Calculated properties

Compound & System & Theory & IP [eV] \\
\hline
β-Zr2N2S & (10-12) slab, Zr termination above N, from the bulk band edges & DFT-r2SCAN & 3.47 \\